Task: estimate the PBEsol ΔSCF on r²SCAN+rVV10 geometries result for an F atom (bonded to 3 Mo of the surface) of adsorbed atomic F on Mo(110) slab with a p(2×1) array of O adatoms in threefold-coordinated hollows (½ monolayer) (coverage 0.89 per nm²) (remark: not checked against measurements).
Answer: F 1s XPS chemical shift referenced to F bonded to H in the free HF molecule after addition of the adsorbate-free surface's work function -4.71 eV

Task: estimate the PBEsol ΔSCF on r²SCAN+rVV10 geometries result for an N atom (bonded to 3 C, and to Si of the surface) of intact adsorbed NEt3 on dried a-SiO2 with strained, exposed Si atoms and 1.4 free OH groups per nm² (coverage 0.69 per nm²) (remark: its lab check passed, but had no case like this; one small patch, and a learned potential made the glass; the surface is metastable, as it has a lower form).
Answer: N 1s core-level binding energy (CLBE, from the surface's pre-adsorption vacuum level, aligned to one measured peak) 406.73 eV

Task: estimate the HSE06 on r²SCAN+rVV10 geometries result for monoclinic P21/c Hf0.5Zr0.5O2 with 3.12% cation-site Mn doping and 1.56% of O sites vacant for charge compensation (stress-free, one quasi-random Zr16Hf15MnO63 cell) (remark: not checked against measurements).
Answer: energy above the polar orthorhombic phase (Pca2_1) -65.0 meV per formula unit

Q: What does PBEsol on r²SCAN+rVV10 geometries give for a free-standing (110) slab of polar orthorhombic (Pca21) HfO2 with 8 cation layers (polar axis c, with 4 H2O taken up on each face per 36 Å² cell) (remark: the same calculation in r2SCAN+rVV10 missed its lab check)?
A: The specific surface energy (mean of both faces, relative to the crystal and free H2O at 0 K) is -0.74 J/m2 and the E_ads per H2O on the clean slab (negative if exothermic) is -1.378 eV.